At the r²SCAN+rVV10 level, Ba3Al3P5(0001) in #167 (3 Ba termination above 3 P) shows a computed electronic band gap of the surface of 1.72 eV.
According to r2SCAN meta-GGA, the (10-10) surface of YInO3 in P63cm (ending in O over YInO, O and YInO3) has a computed electronic band gap of the surface of 2.64 eV.
At the r2SCAN meta-GGA level, the (010) surface of TiO(SO4) in C2/c (ending in 2 O over 2 O and Ti) shows a computed electronic band gap of the surface of 2.91 eV.
At the r²SCAN+rVV10 level, K2AuBi(100) in #63 (K termination above AuBi) shows a computed electronic band gap of the surface of 0.97 eV.
At the r²SCAN+rVV10 level, Mg4ZnSe5(11-20) in #160 (Mg4ZnSe5 termination above Mg4ZnSe5) shows a computed electronic band gap of the surface of 2.54 eV.
At the r²SCAN+rVV10 level, a (10-12) slab of cinnabar (HgS) in #154 (S termination above Hg) shows a computed electronic band gap of the surface of 1.64 eV.
At the r²SCAN+rVV10 level, the (10-1) surface of MnTe2S6 in C2/m (ending in half a plane of S over half a plane of Te, half a plane of S, half a plane of Mn, half a plane of S, half a plane of Te, half a plane of S and S) shows a computed electronic band gap of the surface of 0.14 eV.
At the r²SCAN+rVV10 level, Bi2GeS4(0001) in #166 (S termination above Bi) shows a computed electronic band gap of the surface of 0.93 eV.
According to r²SCAN+U, BaCo(SeO3)2(101) in #62 (Ba termination above 2 O) has a computed electronic band gap of the surface of 3.12 eV.
According to r²SCAN+U, CoRuF6(0001) in #148 (a half-occupied layer of Co termination above 3 F) has a computed electronic band gap of the surface of 0.31 eV.
According to r2SCAN meta-GGA, the (110) surface of BiInO3 in C2/c (ending in half a plane of In over O) has a computed electronic band gap of the surface of 2.26 eV.
According to r²SCAN+rVV10, the (010) surface of TlI in Cmcm (ending in Tl over I) has a computed electronic band gap of the surface of 2.40 eV.
At the r2SCAN meta-GGA level, Na2Mn(NH2)4(010) in #14 (a half-occupied layer of H termination above H, H, N, H, N, Na, H, Mn, N, NaH, H, N, H, H, N, H, NaH, N, Mn, H, Na, N, H, N, H, H, 2 H and H) shows a computed electronic band gap of the surface of 1.74 eV.
According to r2SCAN meta-GGA, the (100) surface of Ca2Ge in Pnma (ending in Ca over Ca and 2 Ge) has a computed electronic band gap of the surface of 0.60 eV.
According to r²SCAN+rVV10, CdAlBiTe(11-20) in #160 (CdAlBiTe termination above CdAlBiTe) has a computed electronic band gap of the surface of 0.44 eV.